Simulation summary

According to r2SCAN, NbSe$_{4}$ (No. 124) has a V/N of 23 Å³ per atom.
At the HISS level, CrZnAl$_{2}$ (No. 119) (in the WZnAl$_{2}$ lattice) (remark: without LO-TO splitting) shows a highest phonon wavenumber at q = 0 (without LO–TO splitting) of 337 1/cm.
At the HSE06 level, HfCu$_{2}$Zn (No. 123) shows a min. optical phonon freq. at Γ (imag. as negative) of 69.11 1/cm.
At the LDA level, Ti$_{3}$Cu (No. 223) (remark: without LO-TO splitting) shows a highest phonon wavenumber at q = 0 (without LO–TO splitting) of 301 1/cm.
Experiment gives SnS (Pnma) a formation enthalpy of -105 kJ/mol. According to PET-OMAD-S (machine-learned potential), SnS (No. 156) (remark: doubtful: it includes the strain energy of another functional's geometry) has a ΔE$_{f}$ of -0.4 eV atom⁻¹.
At the PET-OMAD-S (machine-learned potential) level, NaLiCs$_{2}$S$_{2}$ (No. 12) shows a ΔE$_{f}$ of -1.0 eV atom⁻¹.
At the revTPSS level, YInF$_{6}$ (No. 225) shows a calculated E$_{g}$^dir of 6.195 eV.
According to r2SCAN, InSbS (No. 11) (in the InAsS lattice) has a calculated band gap E$_{g}$ of 0.0 eV.
At the HSE06 level, SrCo2In2 (I4/mmm) shows a ΔE$_{f}$ of 0.3 eV atom⁻¹.
According to SevenNet-l3i5 (machine-learned potential), ScAgCuCd (F-43m) has a ΔE$_{f}$ of -0.2 eV atom⁻¹.
According to HSE06, In$_{2}$GaAl$_{2}$Sb$_{5}$ (No. 160) (at a pressure of 2 GPa) has a calculated E$_{g}$^dir of 0.665 eV.
At the r2SCAN level, Zn$_{4}$HfSn$_{3}$O$_{12}$ (No. 2) shows a conduction-band effective mass of 0.25 m_e.
At the rVV10+SOC level, VS$_{2}$ (No. 166) (remark: not the ground state; doubtful) shows a density of states N(E) averaged over approximately E$_{F}$ ± 0.2 eV of 0.801 states/eV per atom.
At the PBEsol level, Sr$_{2}$IrAuC (No. 123) shows a min. optical phonon freq. at Γ (imag. as negative) of 20.87 1/cm, a ρ$_{ab}$ (phonon-limited, 300 K) of 40.00 μΩ·cm, a c-axis electron-phonon resistivity at 300 K of 6.508 μΩ·cm, a λ$_{ep}$ of 0.230 and a 300 K electron mean free path of 12.35 nm.
At the MACE-MPA-0 (machine-learned potential) level, CoCuTi$_{2}$ (No. 44) shows a K$_{0}$ of 128 GPa.
At the HSE06 level, PdPt$_{7}$In$_{4}$ (No. 2) shows a V/N of 17 Å³ per atom.